Simulation summary

compound	symmetry	system	functional	energy of formation of the defect with the Fermi energy at the gap centre, in the growth limit that favours it [eV]	ΔEf of the interstitial (EF at mid-gap, μ of the pure element) [eV]
tetragonal InS	I4/mmm	P interstitial (P_i)	the study of a defect (r2SCAN, against HSE06's band edges)	2.76	2.14